Computed values

According to TASK, a Si dangling bond backed by two C and one O near the interface of SiO2 on the (001) face of 3C-SiC (0.8 Å into the 3C-SiC from interface 1) (remark: one site in one model; shallow levels aren't counted) has a stable charge with the Fermi level at the VBM of 3C-SiC of 1 e and a stable charge with the Fermi level at the CBM of 3C-SiC of 0.00 e.